Computed values

## gaseous ZrCl4(NCMe), name: (acetonitrile)tetrachlorozirconium
ωB97M-V//ωB97X-D3(BJ) results
remark: not checked against measurements
E(neutral) − E(anion) at the rearranged anion geometry: 3.39 eV

## gaseous Fe(CO)5, name: pentacarbonyliron
PBE0-D3(BJ)//ωB97X-D3(BJ) results
remark: not checked against measurements; another form is lower in this method
vertical photodetachment energy of the anion (loosely associated fragments): 2.91 eV

## gaseous CoCp(NCMe), name: (acetonitrile)(cyclopentadienyl)cobalt
r2SCAN-D4//ωB97X-D3(BJ) results
remark: not checked against measurements
VDE of the anion: 1.04 eV

## gaseous Si(nBu)F3, name: butyltrifluorosilane
CCSD(T)//ωB97X-D3(BJ) results
remark: not checked against measurements; the ion is at best metastable
VDE of the anion: 1.64 eV

## gaseous RhCp(CO)(thf), name: carbonyl(cyclopentadienyl)(tetrahydrofuran)rhodium
PBE0-D3(BJ)//ωB97X-D3(BJ) results
remark: not checked against measurements; lacks the spin-orbit correction
vertical photodetachment energy of the anion (loosely associated fragments): 2.02 eV

## gaseous Mn(CO)4, name: tetracarbonylmanganese
CCSD(T)//ωB97X-D3(BJ) results
remark: not checked against measurements; spin-contaminated
VDE of the anion: 2.61 eV

## gaseous Ni(CO)2(NCMe), name: (acetonitrile)dicarbonylnickel
CCSD(T)//ωB97X-D3(BJ) results
remark: not checked against measurements; spin-contaminated
VDE of the anion: 0.46 eV